{"compound": "wurtzite GaN", "space_group": "P63mc", "system": "interstitial Ni, charge +2, spin 1, about C3v symmetry, nucleus: Ga with 4 N at 1.84 to 2.06 Å and 1 Ni at 2.29 Å, 2.29 Å from the atom with the most spin, mean of 3 alike", "method": "PBEsol on HSE06 geometries", "⁶⁹Ga nuclear quadrupole coupling eQV_zz/h [MHz]": -51.5, "net unpaired spin inside the atomic Voronoi polyhedron [electrons]": -0.003}
{"compound": "β-Ga2O3", "space_group": "C2/m", "system": "As on O's site, charge 0, spin 1/2, on the O site with 3 Ga at a mean 1.91 Å, about Cs symmetry, nucleus: Ga with 4 O at 1.84 to 1.87 Å, 3.02 Å from the atom with the most spin, mean of 2 alike", "method": "r²SCAN on HSE06 geometries", "remark": "this charge is never the stable one", "⁶⁹Ga nuclear quadrupole coupling eQV_zz/h [MHz]": 18.6, "net unpaired spin inside the atomic Voronoi polyhedron [electrons]": 0.012}
{"compound": "indium gallium zinc oxide", "space_group": "P2/m, no. 10", "system": "Zn on the In site (Zn_In), Ga and Zn ordered in rows, charge 0, spin 1/2, on the In site with 6 O at a mean 2.19 Å, about C2h symmetry, nucleus: Ga with 5 O at 1.87 to 2.17 Å, 3.89 Å from the atom with the most spin, mean of 2 alike", "method": "r²SCAN on HSE06 geometries", "⁶⁹Ga nuclear quadrupole coupling eQV_zz/h [MHz]": 7.64, "net unpaired spin inside the atomic Voronoi polyhedron [electrons]": -0.001}